Simulation summary

We ran HSE06 hybrid DFT on Cu on Ga's site in zinc-blende GaP (F-43m) (charge -1, spin 1/2, about C1 symmetry, nucleus: P with 1 Cu at 2.29 Å and 3 Ga at 2.33 to 2.36 Å, 2.29 Å from the atom with the most spin) (remark: the isotropic part lacks core polarization) and found that its weakest principal phosphorus-31 hyperfine coupling is 75.8 MHz, its median-magnitude eigenvalue of A(³¹P) is 77.9 MHz and its largest-magnitude principal value of the ³¹P hyperfine tensor is 196 MHz.